DFT results

Formula	Space group	Theory	Result
Cs2KBr3	P-3m1	evGW@r2SCAN	computed band gap 7.7 eV
tetragonal Ca3AuSn2	P4/mmm	SevenNet-l3i5 (machine-learned potential)	E_form -0.7 eV atom⁻¹